clean amorphous InGaZnO4, N atom (in C10H30N5Ta; bonded to 2 C and Ta; one of 3 alike) of reacted Ta(NMe2)5 (split into C8H24N4Ta (on Ga and O) and C2H6N (on Ga)), surface coverage 0.86 nm⁻² by r2SCAN+rVV10 (remark: one small patch, and a learned potential made the glass; other products may be lower) -> bond length N-C 1.45 Å, bond length N-Ta 2.01 Å, height above the adsorbate-free surface's top heavy atom 2.4 Å